First-principles data

compound & method & shortest interfacial C–Rh bond, adsorbate C to surface Rh [Å] & maximum C–C bond distance in the adsorbate [Å] & intramolecular C–H bond length of the adsorbed species [Å] \\
\hline
CHCCHC adsorbed on the Rh (100) facet & rev-vdW-DF2 & 2.03 & 1.45 & 1.10 \\